First-principles data

Within PBEsol, Br substituting for Se (6-fold site) in Nb6SnSe8 [P-3] (1 in 16) is found to have a lattice constant a of 9.945 Å, a lattice constant c of 3.455 Å, a mean distance from the doped site to its 6 nearest neighbours of 2.758 Å and a change in volume per atom of 0.907 %.
Within vdW-DF2, a two-dimensional (2D) nanosheet of CoSb$_{2}$O$_{3}$Br$_{2}$ [P$\bar{1}$, No. 2] (1L) (remark: not the ground state) is found to have an electron affinity of 4.9 eV.
Within r2SCAN, Na$_{Li}$ in LaLiC$_{2}$N$_{4}$ [P2$_{1}$/m, No. 11] (on 1 of 4 sublattice sites) is found to have a substitution energy of 0.7 eV.
a Mo$_{2}$WO$_{6}$(100) slab [P4$_{2}$/mnm, No. 136] (thickness t = 4.9 Å) was studied in PBEsol, where its work function equals 5.0 eV.